Calculated properties

We ran r²SCAN on Ti5Ta [P-62m] and found that its calculated VBM–CBM gap is 0.00 eV.

When an isolated sheet of Zr3TiS8 [R-3m] (thickness of 3 layers) is calculated with HSE12s, the ionization potential (IP) is 7.00 eV.

When Au2AgZn [R-3m] is calculated with SG4 (remark: doubtful: it includes the strain energy of another functional's geometry), the enthalpy of formation is -0.09 eV per atom.

We ran HISS on YSiTe3 [P-31m] and found that its average electron effective mass is 0.42 m₀.